{"compound": "Zn2HfO4", "space_group": "Pbam, No. 55", "method": "r²SCAN+rVV10", "calculated minimum direct band gap [eV]": 3.246}
{"compound": "LuPtP", "space_group": "P-6m2, No. 187", "method": "BLYP", "N(E) within ~0.2 eV of E_F [states/eV per atom]": 0.362, "average electron speed at the Fermi level [10⁵ m/s]": 5.711}
{"compound": "SrAu2ZnSn", "space_group": "I-4m2, No. 119", "system": "(1 0 0) face, film thickness 11.0 Å", "method": "r²SCAN", "electron work function [eV]": 3.86}
{"compound": "MgRh6SiAs3", "space_group": "P-6m2, No. 187", "system": "neutral Mg_As defect, pure-element reservoirs, 33-atom supercell", "method": "SG4", "remark": "doubtful: it includes the strain energy of another functional's geometry", "defect formation enthalpy ΔH_f [eV]": 1.24}
{"compound": "TiWRu3Co3", "space_group": "P-4m2, No. 115", "system": "neutral V_Co defect (next to 2 Co, 6 Ru, 2 Ti and 2 W), pure-element reservoirs, 32-atom supercell", "method": "r²SCAN", "defect formation enthalpy ΔH_f [eV]": 1.98}
{"compound": "Ga2B4As3Sb3", "space_group": "P3m1, No. 156", "system": "neutral V_As defect (next to 1 B), supercell of 36 atoms", "method": "HSE06", "remark": "doubtful", "net spin magnetisation per cell [μB]": 1}
{"compound": "RaCa2Sb2", "space_group": "P-3m1, No. 164", "system": "(10-11) face, film thickness 11.9 Å", "method": "HSE06", "electron affinity χ [eV]": 1.87}
{"compound": "Ca2Pd3Sb2", "space_group": "C2/m, No. 12", "system": "(1 0 0) face, film thickness 14.9 Å", "method": "HISS", "calculated E_g [eV]": 0.00}
{"compound": "Mg2AgInS4", "space_group": "I-42m", "method": "LDA", "remark": "doubtful: it includes the strain energy of another functional's geometry", "heat of formation [eV per atom]": -1.06}
{"compound": "zircon-type lutetium orthovanadate", "space_group": "I41/amd, No. 141", "system": "Fe_V defect, substituted fraction x = 1/6", "method": "LMBJ", "net spin magnetisation per cell [μB]": 3, "largest local magnetic moment (spin contribution) [μB]": 1.930}
{"compound": "CaLaN4", "space_group": "C2, No. 5", "system": "neutral N_i defect, supercell of 24 atoms", "method": "PBEsol", "N(E) within ~0.4 eV of E_F [states/eV per atom]": 0.433}
{"compound": "CsLaCdTe3", "space_group": "Cmcm, No. 63", "system": "neutral La_Cd defect, supercell of 36 atoms", "method": "HSE12", "calculated largest spacing between adjacent energy levels near the Fermi level [eV]": 1.815, "calculated energy gap between occupied and unoccupied states [eV]": 0.926, "net spin magnetisation per cell [μB]": 1, "largest local magnetic moment (spin contribution) [μB]": 0.247}